HfZrGe2O8 (I-4m2), +3% biaxial strain in the (100) plane by GGA-PBEsol (remark: without LO-TO splitting) → highest zone-center phonon 849 cm-1